DFT results

We ran r2SCAN on WNi3 [Pmmn] and found that its average interband ε₂ between 800 and 2500 nm is 32. We ran r²SCAN+rVV10 on carbon [R-3m] and found that its solar absorptance αs (opaque) is 74 %, its luminous transmittance of a 10 nm thick film is 58 %, its hyperbolic bandwidth is 0.00 eV and its average interband ε₂ between 800 and 2500 nm is 9.6. When Mg3CoNi2 [Fd-3m] is calculated with r²SCAN + SOC, the spin contribution to the magnetization is 0.32 T. When AgAuZn2 [P4/mmm] is calculated with r2SCAN, the (ρλ)_max (worst transport axis) is 9.54 ×10⁻¹⁶ Ω m². When C13H18N2O3Sn [P-1] is calculated with r²SCAN+rVV10, the average electron effective mass is 3.90 m₀. We ran r2SCAN on NaNp2F8 [C2/m] and found that its shortest Np–F bond length is 2.23 Å and its shortest Na–F bond length is 2.28 Å. We ran r2SCAN on Ag5Al7 [Pmm2] and found that its calculated E_gap is 0.0 eV. When YCoRh2C [P4/mmm] is calculated with HSE06, the calculated E_gap is 0.0 eV. When La3Au4Ge4 [Immm] is calculated with r2SCAN, the Ge–Ge nearest-neighbor distance is 2.50 Å, the shortest Au–Ge bond length is 2.52 Å, the shortest La–Au bond length is 3.28 Å and the shortest La–Ge bond length is 3.30 Å. We ran r2SCAN on Ca2Pt2Sn [C2/c] and found that its Pt–Pt nearest-neighbor distance is 2.65 Å, its shortest Pt–Sn bond length is 2.70 Å and its shortest Ca–Pt bond length is 3.04 Å. When SrRh2P4 [I4/mmm] is calculated with r2SCAN, the average interband ε₂ between 800 and 2500 nm is 18. We ran r²SCAN+rVV10 on ZnN4H8Te [P21] and found that its electron effective mass at 5° from the c axis is 0.55 m₀, its electron effective mass along b is 0.74 m₀ and its me* at 5° from the (100) plane normal is 1.1 m₀. We ran r²SCAN+rVV10 on C5H4N4O [C2/c] and found that its formation energy is 0.1 eV atom⁻¹. We ran r2SCAN on Sc2Mg2PtCuZn2 [P-4m2] and found that its atomic volume is 17 Å³/atom. We ran r2SCAN on HfRuRhGe [I-4m2] and found that its unscreened Drude plasma frequency ħω_p is 4.74 eV, its lowest principal unscreened plasma frequency is 1.87 eV, its energy of the lowest-lying plasmon is 18.89 eV, its solar absorptance αs (opaque) is 47 %, its luminous transmittance of a 10 nm thick film is 21 % and its hyperbolic bandwidth is 1.08 eV. When K2Na3TlBr6 [C2/m] is calculated with r²SCAN+rVV10, the principal component of the electric field gradient at the potassium site is -0.89 ×10²¹ V/m², the EFG asymmetry parameter η at the K site is 0.06, the magnitude of CQ(K) is 1.30 MHz, the max. NQR freq. (K) is 0.650 MHz, the principal component of the electric field gradient at the thallium site is -3.81 ×10²¹ V/m² and the EFG asymmetry parameter η at the Tl site is 0.34.